Calculated properties

Calculations on tetragonal vanadium(II) fluoride (VF₂) in P4₂/mnm, tetragonal (at a temperature of 600 K) with r²SCAN+U yield a wavenumber below which vibrational modes carry 50% of the heat current of 102 cm⁻¹ and a wavenumber below which vibrational modes carry 90% of the heat current of 223 cm⁻¹.

With r²SCAN+U, we obtain for spessartine (Mn₃Al₂Si₃O₁₂) (at a temperature of 600 K) a wavenumber below which vibrational modes carry 50% of the heat current of 66 cm⁻¹ and a wavenumber below which vibrational modes carry 90% of the heat current of 412 cm⁻¹.

With r²SCAN, we obtain for orthorhombic MgSn₂O₃ in Pnma, orthorhombic (at a temperature of 600 K) a wavenumber below which vibrational modes carry 50% of the heat current of 51 cm⁻¹ and a wavenumber below which vibrational modes carry 90% of the heat current of 135 cm⁻¹.

Calculations on triclinic BaAl₂SiS₆ in P1, triclinic (at a temperature of 600 K) with r²SCAN yield a wavenumber below which vibrational modes carry 50% of the heat current of 42 cm⁻¹ and a wavenumber below which vibrational modes carry 90% of the heat current of 253 cm⁻¹.

With r²SCAN+U, we obtain for triclinic In₂CrF₆ in P1̄, triclinic (at a temperature of 300 K) a wavenumber below which vibrational modes carry 50% of the heat current of 47 cm⁻¹ and a wavenumber below which vibrational modes carry 90% of the heat current of 232 cm⁻¹.

With r²SCAN+U, we obtain for trigonal Ba₃NiSn₂O₉ in P3̄m1, trigonal (at a temperature of 600 K) a wavenumber below which vibrational modes carry 50% of the heat current of 63 cm⁻¹ and a wavenumber below which vibrational modes carry 90% of the heat current of 247 cm⁻¹.

With r²SCAN+U, we obtain for Ca2MnInO5 in P21 (at 300 K) a wavenumber below which vibrational modes carry 50% of the heat current of 75 cm⁻¹ and a wavenumber below which vibrational modes carry 90% of the heat current of 286 cm⁻¹.

With r²SCAN, we obtain for monoclinic Ca₂YNbO₆ in P2₁/c, monoclinic (at a temperature of 300 K) a wavenumber below which vibrational modes carry 50% of the heat current of 67 cm⁻¹ and a wavenumber below which vibrational modes carry 90% of the heat current of 249 cm⁻¹.

Calculations on T2-MgAl₂C₂ (at a temperature of 600 K) with r²SCAN yield a wavenumber below which vibrational modes carry 50% of the heat current of 162 cm⁻¹ and a wavenumber below which vibrational modes carry 90% of the heat current of 438 cm⁻¹.

Calculations on monoclinic TiGe₂O₆ in C2/c, monoclinic (at a temperature of 300 K) with r²SCAN yield a wavenumber below which vibrational modes carry 50% of the heat current of 79 cm⁻¹ and a wavenumber below which vibrational modes carry 90% of the heat current of 261 cm⁻¹.

With r²SCAN, we obtain for L12 TiIr3 in Pm-3m (at 300 K) a wavenumber below which vibrational modes carry 50% of the heat current of 85 cm⁻¹ and a wavenumber below which vibrational modes carry 90% of the heat current of 152 cm⁻¹.

Calculations on rhombohedral Li₄Ta₃NbO₁₂ in R3, rhombohedral (at a temperature of 600 K) with r²SCAN yield a wavenumber below which vibrational modes carry 50% of the heat current of 71 cm⁻¹ and a wavenumber below which vibrational modes carry 90% of the heat current of 178 cm⁻¹.

With r²SCAN, we obtain for rhombohedral K₃Tl₃SnO₈ in R3̄m, rhombohedral (at a temperature of 300 K) a wavenumber below which vibrational modes carry 50% of the heat current of 45 cm⁻¹ and a wavenumber below which vibrational modes carry 90% of the heat current of 126 cm⁻¹.

With r²SCAN+U, we obtain for rhombohedral Ca₃FeRhO₆ in R3̄c, rhombohedral (at a temperature of 300 K) a wavenumber below which vibrational modes carry 50% of the heat current of 90 cm⁻¹ and a wavenumber below which vibrational modes carry 90% of the heat current of 266 cm⁻¹.

Calculations on rhombohedral NiFe₂(PO₄)₃ in R3̄c, rhombohedral (at a temperature of 600 K) with r²SCAN+U yield a wavenumber below which vibrational modes carry 50% of the heat current of 56 cm⁻¹ and a wavenumber below which vibrational modes carry 90% of the heat current of 185 cm⁻¹.

Calculations on tetragonal Ba₄Ga₂Te₂S₅ in P4/mbm, tetragonal (at a temperature of 600 K) with r²SCAN+rVV10 yield a wavenumber below which vibrational modes carry 50% of the heat current of 33 cm⁻¹ and a wavenumber below which vibrational modes carry 90% of the heat current of 74 cm⁻¹.